## α-cristobalite SiO2(101) surface with 2.4 OSi(CH3)3 and 2.4 OH groups per nm², O atom (in O2; bonded to O, and to Si of the surface) of reacted O2 (turned into CH3O2 (with CH3 from the slab, on Si)), surface coverage 0.61 nm⁻²
r²SCAN ΔSCF on r²SCAN+rVV10 geometries results
remark: its lab check passed, but had no case like this; one of several forms of this termination; other products may be lower
initial-state contribution to the O 1s core-level shift relative to the substrate peak: 1.14 eV